{"compound": "reaction Ni(tmeda)Cl2* + Al* → Ni(tmeda)Cl* + AlCl* on Al-terminated Ni2Al3(10-11)", "system": "tmeda: tetramethylethylenediamine", "method": "RPBE//rev-vdW-DF2", "remark": "the barrier may be too low, as DFT didn't follow the whole path", "activation energy relative to the separately adsorbed reactants [eV]": 0.53}
{"compound": "c-[C(CH)CCCHCH(O)]* + O* → c-[C(CH)CCCCH(O)]* + OH* on Ir(100)", "method": "RPBE//rev-vdW-DF2", "activation energy relative to the separately adsorbed reactants [eV]": 1.58}
{"compound": "the reaction RhCl(PF3)2* + H* → Rh(PF3)2* + HCl* on Rh(111) precovered with 5.1 H per nm²", "system": "1.57 nm² cell", "method": "rev-vdW-DF2", "remark": "this method missed its lab check on clean surfaces' barriers; it may split as it lands; the barrier may be too low, as DFT didn't follow the whole path; DFT didn't follow the whole path", "activation energy relative to the separately adsorbed reactants [eV]": 1.46}
{"compound": "the reaction Cu(CH3CH(CH2)CH3)* + H* → Cu* + CH3CH(CH3)CH3* on Al/Cu-terminated η2-CuAl(001) (axes b < c < a)", "method": "optB88-vdW//rev-vdW-DF2", "remark": "the same calculation in rev-vdW-DF2 missed its lab check; a lower minimum lies just before the saddle", "activation energy relative to the separately adsorbed reactants [eV]": 1.19}
{"compound": "surface step RuF5* + B* → RuF4* + BF* on an Ru(0001) slab carrying 23.6 preadsorbed B atoms per nm²", "system": "1.02 nm² cell", "method": "optB88-vdW//rev-vdW-DF2", "remark": "the same calculation in rev-vdW-DF2 missed its lab check on clean surfaces' barriers; the surface itself rearranges; the layer rearranges into a higher form than its reference, and a lower one may exist; an adsorbed state may be short-lived; it may split as it lands; the layer has a lower arrangement that the search missed; the search may have missed a lower arrangement of the layer; only an estimate, as no saddle converged", "activation energy relative to the separately adsorbed reactants [eV]": 0.11}
{"compound": "surface reaction Al(CH3)2Cl2* + Cu* → Al(CH3)Cl2* + Cu(CH3)* on θ-CuAl2(101) with a mixed Al/Cu surface termination", "method": "rev-vdW-DF2", "remark": "this method missed its lab check; a lower path, on which other bonds change too, may exist", "activation energy relative to the separately adsorbed reactants [eV]": 1.13}